Simulation summary

formula; method; E_form [eV atom⁻¹]
rhombohedral B13C2; SCAN+rVV10; -0.1